We ran r²SCAN on Ce2 Cr1 Na2 S6 in #12 and found that its volume is 24.1 Å³/atom.

We ran r²SCAN on Ge1 Ru2 Si1 Th1 in #107 and found that its unscreened plasma energy of free electrons is 4.39 eV, its least unscreened plasma energy over polarisations is 3.45 eV, its lowest plasmon is 16.53 eV, its sunlight absorbed by an opaque piece is 51 %, its daylight through a 10 nm film is 27 % and its width of hyperbolic range is 0.00 eV.

When Co2RhTe6 in C2/m is calculated with r²SCAN, the states at the Fermi level per eV per atom of its element (Co 3d) is 0.39, the states at the Fermi level per eV per atom of its element (Rh 4d) is 0.38, the states at the Fermi level per eV per atom of its element (Te 5s) is 0.028 and the states at the Fermi level per eV per atom of its element (Te 5p) is 0.14.

When C₁₂H₁₈N₄NiO₃ in #2 is calculated with r²SCAN+rVV10, the volume is 8.0 Å³/atom.

When Ac2Au3Al4Ge in P-4m2 is calculated with r²SCAN, the electrons per atom (filled shells, Al 3p) is 2.2, the band centre from the Fermi level (filled shells, Al 3p) is -3.32 eV, the electrons per atom (filled shells, Ge 4s) is 1.3, the band centre from the Fermi level (filled shells, Ge 4s) is -8.62 eV, the electrons per atom (filled shells, Ge 4p) is 2.8 and the band centre from the Fermi level (filled shells, Ge 4p) is -3.51 eV.

When Ag1 O3 Rb3 in #2 is calculated with r²SCAN, the hole mass (along [10−1]) is 6.5 m_e, the hole mass (at 8° from b) is 13 m_e and the hole mass (at 23° from [101]) is 47 m_e.

We ran r²SCAN on Ir1 Zn5 Zr6 in #65 and found that its bulk modulus is 126 GPa.

When Ni3 Rh2 Y1 in #65 is calculated with r²SCAN, the states at the Fermi level is 0.96 per eV per atom.

We ran r²SCAN on Co1 Ni2 Pt1 in #139 and found that its mean Bader charge (Co) is 0.42 e, its mean Bader charge (Ni) is 0.17 e and its mean Bader charge (Pt) is -0.76 e.

When Cr2 O11 Ta2 in #166 is calculated with r²SCAN+rVV10 shifted to the HSE06 gap, the refractive index at long wavelengths is 2.24, the electronic permittivity is 5.00, the refractive index at 589 nm is 2.36, the birefringence at long wavelengths is 0.009, the birefringence at 589 nm is 0.002 and the Abbe number is 13.

When HfNiRhAu in Pmmm is calculated with r²SCAN, the mean Bader charge (Hf) is 1.80 e, the mean Bader charge (Ni) is -0.19 e, the mean Bader charge (Rh) is -0.71 e and the mean Bader charge (Au) is -0.90 e.

We ran r²SCAN+rVV10 on KIrCl6 in F-43m and found that its colour CIELAB (L*) is 28, its colour CIELAB (a*) is 4, its colour CIELAB (b*) is -16 and its colour CIELAB (C*) is 16.